Within r²SCAN, Sr2InTaO6 (space group C2) is found to have an energy of formation of -2.94 eV per atom.